DFT results

ZnO, Ga<sub>Zn</sub>–v<sub>Zn</sub> pair, charge 0, spin 1/2, about C1 symmetry, nucleus: Zn with 4 O at 1.92 to 2.01 Å, 2.01 Å from the atom with the most spin
functional: HSE06
remark: the isotropic part lacks core polarization
isotropic hyperfine coupling constant of ⁶⁷Zn: -17.5 MHz
⁶⁷Zn dipolar hyperfine coupling T (A∥ = a<sub>iso</sub> + 2T): 2.19 MHz

monoclinic InGaZnO<sub>4</sub> (P2/m, no. 10), Si<sub>Ga</sub>–v<sub>In</sub> pair, Ga and Zn ordered in rows, charge -1, spin 1/2, on the In site with 6 O at a mean 2.19 Å, about C1 symmetry, nucleus: Zn with 5 O at 1.96 to 2.18 Å, 2.02 Å from the atom with the most spin
functional: HSE06
remark: the isotropic part lacks core polarization
isotropic hyperfine coupling constant of ⁶⁷Zn: -19.9 MHz
⁶⁷Zn dipolar hyperfine coupling T (A∥ = a<sub>iso</sub> + 2T): 2.01 MHz